Calculated properties

Crystal & System & Method & net magnetic moment [μ_B] \\
\hline
one C atom on free-standing graphene with a divacancy whose 4 rim atoms are replaced by N and O in turn & where it lands & rev-vdW-DF2 on r2SCAN+rVV10 geometries & 1.4 \\